First-principles data

When orthorhombic vanadium tin sulfide VSnS4 in Imma, #74 is calculated with PBEsol, the longitudinal wave velocity of the polycrystalline aggregate is 4.258 km s⁻¹, the transverse wave speed cT in a polycrystalline solid is 2.498 km s⁻¹ and the ΘD (elastic) is 300.0 K.
We ran rVV10 on monoclinic ordered PtS0.25SeTe0.75 in Pm, #6 and found that its V/N is 23.2 Å^3/atom.
We ran r2SCAN on the (101) facet of tetragonal Ag-Cu compound Ag3Cu7 in P4/mmm, #123 (film thickness 11.2 Å) and found that its work function is 4.30 eV.
When rhombohedral Y-Rh-Ga-Al compound YRh4Ga2Al in R-3m, #166 is calculated with HSE12s, the density of states within about 0.2 eV of the Fermi energy is 0.203 states/eV per atom.
When neutral Mo on the W site in orthorhombic Nb-W-Mo compound NbW2Mo3 in Cmmm, #65 (36-atom supercell, referenced to the pure elements) is calculated with r2SCAN, the defect formation enthalpy ΔHf is -0.02 eV.
When neutral Li on the Te site in monoclinic Li3HTeO4 in P2_1/m, #11 (36 atoms per supercell) is calculated with rVV10, the total magnetic moment per cell is 3 Bohr magnetons and the maximum local spin moment is 0.861 Bohr magnetons.
When neutral Pt on the Co site (site 1 of 2) in orthorhombic Co-Pt-Ni compound Co4PtNi3 in Pmma, #51 (32-atom supercell, referenced to the pure elements) is calculated with r2SCAN+rVV10 (remark: doubtful: it includes the strain energy of another functional's geometry), the defect formation enthalpy ΔHf is 0.07 eV.
When La substituting for Ti in anatase (titanium(IV) oxide) (1 in every 10 substituted) is calculated with PBEsol, the total magnetic moment per cell is 1 Bohr magnetons and the maximum local spin moment is 0.168 Bohr magnetons.